Within LDA, In2Al5AsSb3P3 (Cm) (remark: doubtful: it includes the strain energy of another functional's geometry) is found to have an energy of mixing from In2Al5AsSb6 and In2Al5AsP6 in the P1 structure of 30.99 meV/atom.